Calculations on hexagonal MnPdAl (P6$_3$/mmc) with r²SCAN yield a largest atomic moment of 3.95 μB, a magnetisation of 1.06 T, a size of the spin polarisation at Fermi level of 1 % and a lead of parallel spins over the best other order of 29 meV per magnetic atom.
Calculations on tetragonal Li$_3$TcO$_4$ (I$\bar{4}$2m) with r²SCAN yield a largest atomic moment of 0.93 μB, a magnetisation of 0.26 T and a lead of parallel spins over the best other order of 2 meV per magnetic atom.